Formula  Symmetry  Case  Functional  Remark  Segregation energy at the site closest to the fault plane (negative = bound) [eV]  Minimum segregation energy among sites near the fault, negative if attractive [eV]  Δγ per 1% of sites (dilute random solution estimate) [mJ/m²]
SiC  F-43m  Pb on Si's site at the extrinsic stacking fault on (111), charge 0  r2SCAN  not checked against measurements  0.047  -0.049  2.1